Calculated properties

Q: What does r²SCAN give for Sc2PS (Pmmn)?
A: The lattice constant a is 3.722 Å, the lattice constant b is 5.257 Å, the lattice constant c is 7.478 Å, the density is 3.471 g/cm³, the mean distance to the nearest neighbour is 2.598 Å and the mean distance from S to its 6 nearest neighbours is 2.666 Å.

Task: estimate the PBEsol result for a gallium-for-silicon substitution (Ga_Si) (next to 1 Ge, 4 Si and 5 W) in WGeSi (P4mm) (site fraction 1/16).
Answer: density of states within about 0.4 eV of the Fermi level 0.216 states/eV per atom

Q: What does BLYP give for Na substituting for Cd in CdIn2O4 (I41/amd) (1 in 4) (remark: doubtful: it includes the strain energy of another functional's geometry)?
A: The substitution energy is 0.60 eV.

Q: What does HSE06 give for a cadmium-for-gallium substitution (Cd_Ga) (next to 1 As and 3 P) in Ga3P2As (P63mc) (site fraction 1/24) (remark: doubtful: it includes the strain energy of another functional's geometry)?
A: The substitution energy is 1.72 eV.

Q: What does TM give for SnPd2Ti (I4/mmm)?
A: The density of states within about 0.2 eV of the Fermi level is 0.528 states/eV per atom and the mean Fermi velocity is 2.923 10⁵ m/s.

Task: estimate the r²SCAN result for RhCo7Cr (Imm2) (remark: doubtful).
Answer: mean distance from Co to its 12 nearest neighbours 2.528 Å

Task: estimate the PBEsol result for a neutral Ca vacancy in Ca2Ir4NiP3 (P-4m2) (30-atom cell, from the pure elements).
Answer: formation energy 3.63 eV

Task: estimate the MN15-L result for Bi substituting for Se (site 7 of 7) in TaSn3SSe7 (Pm) (14.3% Bi) (remark: doubtful: the average over energy may be far from the value at the Fermi level itself, and can even change the other way).
Answer: density of states within about 0.4 eV of the Fermi level 0.222 states/eV per atom

Task: estimate the r²SCAN result for the (11-20) facet of ordered ZnSe0.6Te0.4 (R3m) (6.2 Å slab).
Answer: ionization potential 5.71 eV

Q: What does LDA give for ZrCo3Ni3Si6 (Cmm2)?
A: The density of states within about 0.4 eV of the Fermi level is 0.674 states/eV per atom.

Task: estimate the PBEsol result for Al4ScAs3Se3 (Pmm2).
Answer: hole mass (harmonic mean over directions) 0.843 m_e, shear modulus (Hill average) 14.65 GPa, Young's modulus (Hill average) 39.40 GPa, highest zone-centre vibration of the computed cell 410.8 cm⁻¹, energy of mixing from Al5As3Se3 and Sc5As3Se3 in the Pmm2 structure 54.66 meV/atom and Poisson's ratio (Hill average) 0.344

Q: What does HSE06 give for the (001) facet of CoV10 (C2/m) (11.1 Å slab)?
A: The density of states within about 0.2 eV of the Fermi level is 0.683 states/eV per atom.

Q: What does rMS-RPBEl give for the (110) facet of AlCuFeTi (F-43m) (8.3 Å slab)?
A: The density of states within about 0.2 eV of the Fermi level is 0.592 states/eV per atom, the spin polarisation near the Fermi level is -5.44 % and the largest spin moment on one atom is 1.549 μB.

Task: estimate the r²SCAN+D3(BJ) result for Ti3S4Te2 (C2/m).
Answer: density of states within about 0.4 eV of the Fermi level 0.341 states/eV per atom, shear modulus (Hill average) 21.17 GPa, Young's modulus (Hill average) 51.24 GPa and Poisson's ratio (Hill average) 0.210

Task: estimate the r²SCAN result for the (100) facet of HgBa2Sb2 (Cmc21) (9.7 Å slab).
Answer: ionization potential 3.79 eV

Q: What does SG4 give for TiPt7 (I4/mmm)?
A: The computed band gap is 0.00 eV.

Task: estimate the r²SCAN+D3(BJ) result for WMo4Al2 (R3m).
Answer: volume 15.2 Å³ per atom

Q: What does rVV10 give for CoTe (P4/nmm)?
A: The volume is 21.9 Å³ per atom.

Q: What does HSE06 give for the (001) facet of Fe4ScSi2 (P42/mnm) (9.3 Å slab) (remark: doubtful: it includes the strain energy of another functional's geometry)?
A: The surface energy is 1.62 J/m².

Task: estimate the optB88-vdW result for a 2D slab of ordered MoSe1.5Te0.5 (C2/m) (thickness 1 layer).
Answer: cleavage energy 0.41 J/m²

Q: What does PBEsol give for a (110)-oriented film of AuMgSb (≈11-Å-thick layer with the outermost Mg substituted by Sn, indices in the ordered crystal's lattice basis)?
A: The computed band gap is 0.00 eV.

Q: What does MACE-MPA-0 (machine-learned potential) give for the (100) facet of cesium iodate (CsIO3) (Pmn21) (13.1 Å slab)?
A: The surface energy is 0.21 J/m².

Q: What does PBEsol+D3(BJ) give for a 2D slab of CdSbO2F (P21/m) (2-layer-thick film)?
A: The electron affinity is 4.15 eV.

Q: What does PBEsol give for neutral interstitial fluorine (F_i) in CrKCs2Br6 (Fm-3m) (30-atom cell, μ_i = μ_i(pure element))?
A: The formation energy is -1.63 eV.